HSE06 run on sphalerite zinc monoselenide, platinum at the zinc position (PtZn), each chemical potential set to the energy per atom of the pure element (remark: a hybrid suits this metal reservoir poorly; not checked against measurements) finished: formation energy with Fermi level in mid gap = 2.77 eV, most stable charge with Fermi level in mid gap = 0.00 e, formation energy with Fermi level at valence band top (charge +1) = 2.23 eV, formation energy with Fermi level at valence band top (charge 0) = 2.77 eV, formation energy with Fermi level at valence band top (charge -1) = 4.39 eV, formation energy with Fermi level at valence band top (charge -2) = 6.74 eV